DFT results

Compound  Symmetry  Case  Method  Remark  Result  observed
Nb8Ni2SnSi  #89  biaxial ε∥ = +1.5%, (110) plane  PET-MAD-S 1.6 (machine-learned potential)  -  atomic volume 17.2 Å³/atom  -
Ti4ZnPbC2  #187  under uniaxial strain of -3% in the [11-20] direction  DFT (PBE)  -  cell length a 3.142 angstrom; lattice parameter c 13.93 angstrom; crystal density 6.937 g/cm³; average nearest-neighbor distance ⟨dNN⟩ 2.321 angstrom; smallest first-neighbour distance of titanium 2.105 angstrom; maximum first-shell Ti–neighbour separation r_max 2.148 angstrom  -
AgInI2  -  atomically thin sheet, -0.8% uniaxial strain along the shortest lattice vector  HSE06@PBE  -  ionization potential (IP) 5.91 eV  -
Cs4PF  Pmn21  +4.5% biaxial strain in the (001) plane, other dimensions held  DFT-LDA  -  D(E) averaged from about 0.4 eV below to about 0.4 eV above EF 0.369 states/eV per atom  -
BaPbTi2O6  #38  biaxial ε∥ = +0.75%, (001) plane  HSE03  -  calculated lowest direct bandgap 3.486 eV  -
NbMoN2  #166  -  PET-MAD-S 1.6 (machine-learned potential)  doubtful: it relaxed to a cell whose proportions differ from the given one's by over 8%  wavenumber of the lowest-lying optical phonon at the Brillouin zone centre (negative if imaginary) -291.5 cm-1  -
zinc-blende CdTe  #216  -  GLLB-SC  -  mh* (harmonic average over directions) 0.198 m_0  hole mass = 0.72 m_e
GaAlO3  Cm  +2% biaxial strain in the (001) plane  DFT (PBEsol)  -  cell length a 12.28 angstrom; length of lattice vector b 3.043 angstrom; lattice parameter c 5.683 angstrom; crystal density 4.669 g/cm³; average nearest-neighbor distance ⟨dNN⟩ 1.837 angstrom; smallest first-neighbour distance of gallium 1.823 angstrom  -
ScTaO4  #115  -  DFT (PBEsol)  -  mh* (harmonic average over directions) 1.197 m_0  -
WVS4  -  atomically thin sheet, ε_biax = +2.4% in plane  SevenNet-0 (machine-learned potential)  without LO-TO splitting  maximum zone-center phonon frequency (no LO-TO splitting) 382 cm-1  -
rhombohedral Pb3P2O8  -  biaxial ε∥ = +1%, (11-20) plane  rev-vdW-DF2  -  calculated VBM–CBM gap 3.28 eV  -
In2Al2AsPSb2  Pmm2  -1.5% uniaxial strain along [100]  DFT (PBE)  -  atomic volume 28.6 Å³/atom  -